Q: What does PET-OMat-S (machine-learned potential) give for Fe₂MoB₄ (Immm, no. 71) (biaxial ε∥ = +0.75%, (100) plane)?
A: The strain energy is 1.696 meV atom⁻¹ and the mean biaxial stress (tension positive) is 4.386 GPa.

Q: What does GGA-PBEsol give for Mg₂KRbF₆ (P4/mmm, no. 123) (biaxial ε∥ = -0.8%, (001) plane)?
A: The strain energy is 1.120 meV atom⁻¹ and the mean biaxial stress (tension positive) is -1.265 GPa.

Q: What does GGA-PBE give for ordered GaAs₀.₆Sb₀.₄ (R3m, no. 160) (biaxial ε∥ = +0.5%, (0001) plane)?
A: The strain energy is 0.401 meV atom⁻¹ and the mean biaxial stress (tension positive) is 0.575 GPa.

Q: What does HSE06+D3(BJ)-ATM give for zinc-blende GeC (F-43m) (+1.2% uniaxial strain along [111]) (remark: doubtful: it includes the strain energy of another functional's geometry)?
A: The strain energy is 9.052 meV atom⁻¹.

Q: What does EAM (force field) give for NiCo₂ (Cm, no. 8) (+3% [001] uniaxial strain, lateral dimensions fixed)?
A: The strain energy is 8.098 meV atom⁻¹ and the uniaxial stress (+ tensile, − compressive) is 6.972 GPa.

Task: estimate the PET-OMat-S+D3(BJ) (machine-learned potential) result for demicheleite-(Cl) (BiSCl) (uniaxially strained by +3% along [001]).
Answer: strain energy 0.660 meV atom⁻¹ and uniaxial stress (+ tensile, − compressive) 0.301 GPa

Task: estimate the PBE+D3(BJ) result for ordered GaTe₀.₂₅Se₀.₇₅ (P3m1, no. 156) (biaxial ε∥ = +0.8%, (0001) plane).
Answer: strain energy 1.047 meV atom⁻¹ and mean biaxial stress (tension positive) 0.795 GPa

Task: estimate the PET-OMat-S (machine-learned potential) result for Fe5Si3 (P63/mcm) (-3.6% biaxial strain in the (0001) plane, other dimensions held).
Answer: strain energy 44.83 meV atom⁻¹ and mean biaxial stress (tension positive) -19.54 GPa